[r2SCAN+rVV10] RbSb2Se4 (No. 2): bulk modulus = 22 GPa
[DFT-r2SCAN] FeNiPt (Cc): nearest neighbours (Fe–Ni) = 2.55 Å, nearest neighbours (Ni–Pt) = 2.57 Å
[DFT-r2SCAN] GaCo2LaC (No. 63): quadrupole coupling size (Co) = 24.0 MHz, highest NQR line (Co) = 5.01 MHz, field gradient Vzz (Ga) = 7.37 ×10²¹ V/m², field gradient's asymmetry (Ga) = 0.53, quadrupole coupling size (Ga) = 30.5 MHz, highest NQR line (Ga) = 15.9 MHz
[DFT-r2SCAN] HfSc4 (No. 65): elastic constant (C11) = 108 GPa, elastic constant (C12) = 43.6 GPa, elastic constant (C13) = 36.4 GPa, elastic constant (C22) = 113 GPa, elastic constant (C23) = 27.5 GPa, elastic constant (C33) = 130 GPa
[r2SCAN+rVV10] Al2MgTe2Se2 (No. 5): calculated band gap = 2.4 eV
[DFT-r2SCAN] Sn2Pt9Mg (No. 123): interband ε2 (0.5 eV) = 22, interband ε2 (0.75 eV) = 28, interband ε2 (1 eV) = 32, interband ε2 (1.25 eV) = 34, interband ε2 (1.5 eV) = 35, interband ε2 (2 eV) = 41
[DFT-r2SCAN] In5MoZr6 (No. 10): plasma frequency = 2.45 eV, rms Fermi velocity = 2.60 ×10⁵ m/s, resistivity times mean free path = 22.9 ×10⁻¹⁶ Ω m², lowest plasma frequency = 2.29 eV, highest plasma frequency = 2.54 eV, resistivity times mean free path along best axis = 20.5 ×10⁻¹⁶ Ω m²
[DFT-HSE06] VSnS3 (No. 62): calculated band gap = 0.0 eV